Calculated properties

We ran HSE on the Ru2Si(100) surface in C2/m, No. 12 (4.9 Å film) and found that its calculated band gap Eg is 0.00 eV.